CeThO$_{4}$ (R$\bar{3}$m); r²SCAN+rVV10; formation energy: -4.0 eV/atom
Sc$_{6}$As$_{5}$Se (R3m); DFT-r2SCAN; formation energy: -1.6 eV/atom
Cr$_{2}$O$_{3}$ (Pbcn); DFT-r2SCAN; formation energy: -2.4 eV/atom [experiment: Cr2O3 (R-3c): formation enthalpy = -1139.7 kJ/mol, or -2.3624 eV/atom (298 K)]
Ni$_{7}$Al$_{6}$Si$_{2}$ (R$\bar{3}$m); DFT-r2SCAN; formation energy: -0.6 eV/atom
RbIn$_{3}$Mo$_{12}$Te$_{5}$S$_{7}$ (Pm); r²SCAN+rVV10; formation energy: -0.5 eV/atom
Cs$_{3}$KAu$_{2}$Br$_{2}$ (P4/mmm); r²SCAN+rVV10; formation energy: -1.2 eV/atom
ZnBe$_{3}$Se$_{4}$ (P$\bar{4}$3m); r²SCANh; formation energy: -0.9 eV/atom
ilmenite-type LiAsO$_{3}$; r²SCAN+rVV10; formation energy: -1.8 eV/atom
Y$_{4}$BiSb$_{3}$ (R$\bar{3}$m); DFT-r2SCAN; formation energy: -1.3 eV/atom
Pb$_{2}$UO$_{5}$ (Immm); HSE06+D3; formation energy: -2.2 eV/atom
BSe (R$\bar{3}$m); vdW-DF-cx; formation energy: -0.2 eV/atom
K2TiN2 (Ibam); DFT-r2SCAN; formation energy: -0.9 eV/atom
CuGa$_{2}$O$_{2}$(PO$_{4}$) (C2/m); DFT-HSE06; formation energy: -1.9 eV/atom
Li2MgSiTe2Se2 (C2, No. 5); r²SCAN+rVV10; formation energy: -0.9 eV/atom
Ga2ZrSe4 (P-6m2); DFT-HSE06; formation energy: -0.9 eV/atom
LiBaGa$_{2}$AlN$_{4}$ (P4$_{2}$/m); r²SCAN+rVV10; formation energy: -0.9 eV/atom
Bi$_{2}$CdSe$_{4}$ (Fd$\bar{3}$m); r²SCAN+rVV10; formation energy: -0.5 eV/atom
Ti9In4C6 (P3m1); DFT-r2SCAN; formation energy: -0.8 eV/atom
spinel MgSc$_{2}$Se$_{4}$; r²SCAN+rVV10; formation energy: -1.8 eV/atom
Ca$_{2}$Pd$_{6}$Si (R$\bar{3}$m); DFT (LDA); formation energy: -0.8 eV/atom
Ca2Cd2As2Te (R-3m); HSE06+D3; formation energy: -1.1 eV/atom
La$_{2}$In$_{3}$Bi$_{3}$ (Pmmm); r²SCAN+rVV10; formation energy: -0.6 eV/atom
Sc$_{3}$V$_{7}$C$_{8}$ (I4/m); DFT-r2SCAN; formation energy: -0.6 eV/atom
MnFe$_{3}$N$_{4}$ (R3m); DFT-r2SCAN; formation energy: -0.2 eV/atom
MgTi$_{2}$O$_{2}$(PO$_{4}$)$_{2}$ (P2$_{1}$/c); r²SCAN+rVV10; formation energy: -3.0 eV/atom
RbAu (Cmcm); HSE06+D3; formation energy: -0.1 eV/atom
KHfTi$_{2}$N$_{4}$ (P2$_{1}$/m); DFT-r2SCAN; formation energy: -1.6 eV/atom
CsRbSiTe$_{3}$ (P$\bar{1}$); DFT-PBEsol; formation energy: -0.7 eV/atom
AuHf$_{30}$SbC$_{15}$Br$_{29}$ (Cm); DFT-r2SCAN; formation energy: -1.3 eV/atom
GeBr$_{2}$ (Fdd2); r²SCAN+rVV10; formation energy: -0.5 eV/atom
PrVO$_{3}$ (Pnma); r²SCAN+U; formation energy: -3.2 eV/atom
Ag(BF$_{4}$)F$_{2}$ (P$\bar{1}$); r²SCAN+rVV10; formation energy: -2.1 eV/atom